Computed values

KTlNiF6 (space group P-31c) was studied in HSE06, where its calculated VBM–CBM gap equals 4.0 eV.

Within HSE06, BiNb3Te3 (space group P63/m) is found to have a calculated VBM–CBM gap of 0.0 eV.

RbErZnTe3 (space group Cmcm) was studied in r²SCAN+rVV10 (remark: 4f levels left out), where its calculated VBM–CBM gap equals 1.7 eV.

C6H4BrNO (space group P21/c) was studied in HSE06, where its calculated VBM–CBM gap equals 4.1 eV.

Within HSE06, K6ReP4 (space group P63mc) is found to have a calculated VBM–CBM gap of 0.0 eV.

NaAgSnI4 (space group Imma) was studied in r²SCAN+rVV10, where its calculated VBM–CBM gap equals 2.1 eV.

Sr(VO)2(PO4)2·4H2O (space group Cc) was studied in HSE06, where its calculated VBM–CBM gap equals 3.8 eV.

La4PtSe3 (space group Cmmm) was studied in r²SCAN+rVV10, where its calculated VBM–CBM gap equals 0.0 eV.